PBEsol run on (0 1 0)-oriented Ge₃Te₄ surface (space group C2/m, No. 12), film thickness 9.9 Å (remark: doubtful: the cells may differ in a second way, such as a distortion that only some of them made, so their differences needn't come from the stated change) finished: surface energy = 0.35 J/m2